{"formula": "monoclinic HfO₂", "case": "N(O)–In(Hf) center, q = -1, S = 1/2, 3-fold coordinated O site with a mean Hf–O distance of 2.08 Å, approximate C1 symmetry", "xc": "r²SCAN on HSE06 geometries", "remark": "this charge is never the stable one", "total spin-up minus spin-down population of the Hf atoms [electrons]": -0.01, "total spin-up minus spin-down population of the In atoms [electrons]": 0.00, "total spin-up minus spin-down population of the N atoms [electrons]": 0.86, "total spin-up minus spin-down population of the O atoms [electrons]": 0.14}
{"formula": "reaction of the HF₂⁻ anion with Al(OH)₂(H₂O)–NHAl(OH)₂(H₂O) (model compound for AlN) that cleaves the Al–N linkage in water", "case": "3 additional explicit water molecules, 1 M etchant, pathway in which the metal first binds the incoming group", "xc": "PBE0-D3(BJ)/SMD//B3LYP-D4", "remark": "this method missed its lab check; includes the metal's uptake of water; the metal may hold too few waters; forms with a further bridge, which can be much lower, were left out", "relative free energy ΔG of IM1 at 25 °C (bond still intact, new ligand other than water at the metal centre, separated reactants taken as zero) [kJ mol⁻¹]": -28.1, "ΔG of TS2 vs. separated reactants (Al–F formation, 25 °C) [kJ mol⁻¹]": -13.4}
{"formula": "bare Pd(111)", "case": "ordered monolayer of the phosphonic acid C8H19O3P (R-PO(OH)2 → RPO3H* + ½ H2, R = octyl)", "xc": "optB88-vdW on rev-vdW-DF2 geometries", "remark": "not checked against measurements; r2SCAN+rVV10's magnetism here may be an artefact; a small difference, which magnifies errors; at one density or more, without spin, though the layer may be magnetic", "energy change per molecule added on taking the packing density from 3.81 to 4.36 per nm² (negative if energy is released) [eV]": -1.3}
{"formula": "adsorbed indium cluster of 6 atoms on single-layer MoTe₂", "case": "unreacted adsorbed state", "xc": "rev-vdW-DF2", "remark": "the same calculation in r2SCAN+rVV10 missed its lab check", "E(heaped or upright) − E(flat-lying) [eV]": 0.02}
{"formula": "restructured amorphous SiO₂ surface bearing OH groups following uptake of 0.7 HCl per nm²", "case": "reaction HCl(g) → HCl(surface, split or whole), 1.45 nm² surface cell", "xc": "HSE06//r²SCAN+rVV10", "remark": "not checked against measurements; a rebuilt layer, which a real surface needn't reach; one patch of a glass that a learned potential made", "avg. reaction energy, zero to current coverage [eV]": -0.53}
{"formula": "the reaction SiCl2OCH(CH3)2* → SiClOCH(CH3)2* + Cl* on Si/Ti-terminated Ti5Si3(0001)", "xc": "harmonic transition-state theory on r²SCAN+rVV10//rev-vdW-DF2", "remark": "the same calculation in rev-vdW-DF2 missed its lab check on barriers; run without spin, with rev-vdW-DF2's change with spin added; the program warned about an electronic state; further bonds break past the saddle", "log10(k_1/s⁻¹), forward step, T = 200 °C": 3.2, "log10(k_1/s⁻¹), forward step, T = 300 °C": 4.9, "log10(k_1/s⁻¹), forward step, T = 400 °C": 6.1, "log10 k_b (s⁻¹ per site, unit coverages) at 300 °C": -6.8}
{"formula": "an O vacancy with added N near the interface of amorphous La2O3 on amorphous SiO2", "case": "0.5 Å into the amorphous La2O3 from interface 1", "xc": "DFT (r2SCAN)", "remark": "one site in one model; shallow levels aren't counted; includes a wider rearrangement of the stack", "q(E_F = E_VBM), a-La₂O₃ [e]": 2, "most stable charge state when E_F lies at the CBM of a-La₂O₃ [e]": -1}
{"formula": "dissociation of adsorbed HBr into adsorbed Br and H on Si-terminated NbSi₂(101̄2) precovered with 6.5 Br per nm²", "case": "surface cell area 1.53 nm²", "xc": "RPBE//rev-vdW-DF2", "remark": "not checked against measurements; the surface itself rearranges", "reaction energy relative to isolated adsorbed species, without coadsorbate interactions [eV]": -0.16}
{"formula": "a-In–Ga–Zn–O with cation ratio In:Ga:Zn = 2:1:2", "case": "O atom (bonded to 2 In and 1 Ga; 3.30 Å from the defect) at an O vacancy with one H 2.3 Å away (charge -1; as H on metal; the missing O was bonded to 2 In and 1 Zn; the metals nearest to the vacant site are In at 1.6 Å, In at 1.8 Å, Zn at 2.3 Å, Zn at 2.8 Å and Zn at 3.3 Å)", "xc": "DFT (r2SCAN)", "remark": "such values missed their lab check; a learned potential made the glass; metals trap two of the electrons, and in HSE06 such forms are almost never as stable as charge +1", "¹⁷O NMR quadrupolar coupling parameter C_Q [MHz]": 5.46, "quadrupole asymmetry parameter η": 0.46}
{"formula": "2H-AlN", "case": "point defect Mo(Al), charge +2, spin 1/2, about Cs symmetry, nucleus: N with 1 Mo at 1.95 Å and 3 Al at 1.96 Å, 1.95 Å from the atom with the most spin", "xc": "PBEsol on HSE06 geometries", "¹⁴N Fermi contact hyperfine constant [MHz]": -2.24, "¹⁴N dipolar HFCC A_dip (A∥ = A_iso + 2A_dip) [MHz]": 3.15, "quadrupolar coupling constant C_Q for nitrogen-14 [MHz]": -0.71, "site spin magnetisation (Voronoi-cell integration) [electrons]": 0.062}
{"formula": "Mo(110)-(2×1)-O surface, 0.5 ML O in threefold hollows", "case": "band of the Si-O stretch of O bonded to three Mo and Si (mixed with the symmetric Mo-O stretch of O bonded to three Mo and Si; one mode per cell) at the reacting site after the step SiMe3(NMe2) → SiMe3* + NMe2*, cell area 1.1 nm²", "xc": "r²SCAN+rVV10", "remark": "the product may have lower forms", "average length of the stretching bonds [Å]": 1.707, "Cartesian force constant of the bonded pair projected onto the bond axis [eV/Å²]": 13.9, "contrib. of named motion to band [%]": 59}
{"formula": "orthorhombic Pmc2₁ MgZnO₂ with Ce at 1.3×10²¹ cm⁻³ on 6.25% of Zn sites", "case": "atomically ordered alloy, neutral dopants on a regular lattice, r2SCAN cell of the dopant-free crystal, SOC off", "xc": "TASK on r²SCAN geometries", "remark": "the same calculation in HSE06 missed its lab check; the mass is rough, as the band is strongly mixed", "optical effective mass of electrons m*_opt [m₀]": 0.622, "Drude plasma frequency [eV]": 1.71}
{"formula": "gaseous MoO2(NH2)(iPr-amd)", "case": "name: amido(N,N'-diisopropylacetamidinato)dioxomolybdenum", "xc": "G0W0@ωB97X-D3(BJ)//ωB97X-D3(BJ)", "remark": "not checked against measurements", "binding energy of the occupied level numbered 7 from the HOMO, degenerate sets counted once [eV]": 11.8, "binding energy of the occupied level numbered 8 from the HOMO, degenerate sets counted once [eV]": 12.1, "binding energy of the occupied level numbered 9 from the HOMO, degenerate sets counted once [eV]": 12.3, "binding energy of the occupied level numbered 10 from the HOMO, degenerate sets counted once [eV]": 12.6, "binding energy of the occupied level numbered 11 from the HOMO, degenerate sets counted once [eV]": 12.6, "binding energy of the occupied level numbered 12 from the HOMO, degenerate sets counted once [eV]": 12.9}
{"formula": "amorphous SiOCN network in which 11% of the atoms are hydrogen (simulation cell Si₄₀O₄₀N₁₈C₁₀H₁₄)", "case": "one Ne atom, at one cell's bottleneck, in a ring of 8 Si, 2 C, 1 N and 5 O atoms, centred 2.07 Å from the nearest atom of the undisturbed glass, closest contact Ne to H 2.28 Å", "xc": "r²SCAN on r²SCAN+rVV10 geometries", "remark": "not checked against measurements; the glass is a bond-switching model", "E_a for permeation (highest transition state on the easiest route through the glass vs. the free gas) [eV]": 0.46, "diffusion activation energy E_D (maximum along the most favourable pathway through the glass, measured from the most stable site) [eV]": 0.52}
{"formula": "H/Si(111) at a coverage of one H on every top-layer Si atom", "case": "etch step (*Si)3Si• + XeF2(g) → (*Si)3SiF + XeF(g) (the dangling bond taking F from XeF2), 1.15 nm² surface cell", "xc": "rev-vdW-DF2//r²SCAN+rVV10", "remark": "not checked against measurements; other bonds change too", "energy of the separated products relative to the separated reactants [eV]": -2.98, "desorption energy of the gas-phase product [eV]": 2.61}
{"formula": "Zn2SnO4 (P4122) with Si on 25% of the Sn sites (3.1×10²¹ cm⁻³)", "case": "periodic array of neutral dopants, at the undoped r2SCAN lattice, no spin-orbit coupling", "xc": "DFT (r2SCAN)", "remark": "not checked against measurements", "free carriers per dopant in the host bands": 0.00}
{"formula": "rutile (TiO₂)", "case": "vanadium dopant on a titanium site, charge -1, spin 1, about D2h symmetry, nucleus: O with 2 Ti at 1.91 to 1.93 Å and 1 V at 2.00 Å, 2.0 Å from the atom with the most spin, mean of 2 alike", "xc": "hybrid DFT (HSE06)", "isotropic ¹⁷O hyperfine constant A_iso [MHz]": 3.10, "axial component of the ¹⁷O hyperfine tensor, (A∥ − A_iso)/2 [MHz]": 1.02, "¹⁷O quadrupole coupling constant [MHz]": -1.53, "η": 0.71, "site spin magnetisation (Voronoi-cell integration) [electrons]": 0.005, "s-orbital spin population in the atom's PAW sphere [electrons]": -0.001}
{"formula": "reaction AlH3(N(CH3)3)* → AlH2(N(CH3)3)* + H* on Al-terminated θ-CuAl2(001) precovered with 2.2 hfac per nm²", "case": "1.83 nm² cell, hfac: hexafluoroacetylacetonate", "xc": "rev-vdW-DF2", "remark": "the layer has a lower arrangement that the search missed; counts from the reactant's rearranged layer; the top may be too high, as its layer is in a higher form than the reactant's; the search may have missed a lower arrangement of the layer", "d_TS(Al-H), breaking bond [Å]": 2.68, "ν‡ (magnitude of the imaginary frequency, fixed slab) [1/cm]": 424, "transition-state net Bader charge of the adsorbate [e]": -1.04, "E_ZPE(TS) − E_ZPE(IS) [eV]": -0.12}
{"formula": "a-InGaO (In:Ga = 1:5)", "case": "O atom (bonded to 3 Ga; 2.63 Å from the defect) at an O vacancy with one H 3.2 Å away (charge -1; as H on metal; the missing O was bonded to 3 Ga; the metals nearest to the vacant site are Ga at 1.6 Å, In at 1.8 Å, Ga at 2.1 Å, Ga at 3.1 Å and Ga at 3.4 Å)", "xc": "LAK on r²SCAN geometries", "remark": "such values missed their lab check; a learned potential made the glass; metals trap two of the electrons, and in HSE06 such forms are almost never as stable as charge +1", "¹⁷O NMR quadrupolar coupling parameter C_Q [MHz]": 5.57}
{"formula": "clean (001) surface of AlAs in the c(4×4)β structure", "case": "reaction H2(g) → H* + H* (dissociative adsorption) at the two atoms of one dimer (bare As and bare As), central member of a block of dimers, supercell area 1.28 nm²", "xc": "r²SCAN+rVV10", "distance between H and As at the transition state, the shorter of two bonds the reaction forms [Å]": 1.62, "TS bond distance H-As, longer of the two bonds formed in the reaction [Å]": 1.77, "R(H-H) in the transition-state geometry, bond broken [Å]": 1.37, "lower bound on the imaginary vibrational wavenumber of the transition state [1/cm]": 1197}
{"formula": "α-Al₂O₃", "sg": "R3̄c, No. 167", "case": "point defect Mn(Al), charge +1, spin 3/2, about C3 symmetry, nucleus: Al with 6 O at 1.85 to 1.97 Å, 3.49 Å from the atom with the most spin, mean of 3 alike", "xc": "r²SCAN on HSE06 geometries", "site spin magnetisation (Voronoi-cell integration) [electrons]": 0.001}
{"formula": "YAl₃N₄", "sg": "Cm, No. 8", "case": "point defect Au(Y), ordered phase of the alloy", "xc": "r²SCAN with HSE06 band edges", "lowest charge state that is stable [e]": -2}
{"formula": "sulfur at the coincidence-lattice interface of molybdenum (110) with the tantalum-terminated (0001) face of WC-type TaN", "case": "solute coverage 1 atom per 1.05 nm², 15:14 coincidence cell, 0.4° rotation, TaN strained 1.4% and -0.7%", "xc": "DFT (r2SCAN)", "remark": "not checked against measurements; an idealized interface, with no sites tried inside the TaN; the host has moments that may be an artifact", "surface segregation energy, substitutional solute in bulk Mo to the TaN fracture surface, negative if bound [eV]": -5.48}
{"formula": "decomposition C₂H₅* → CH₃* + CH₂* on MoSi₂(110) (tetragonal, Mo/Si-terminated)", "xc": "r²SCAN+rVV10//rev-vdW-DF2", "remark": "not checked against measurements", "reaction energy relative to isolated adsorbed species, without coadsorbate interactions [eV]": -0.13}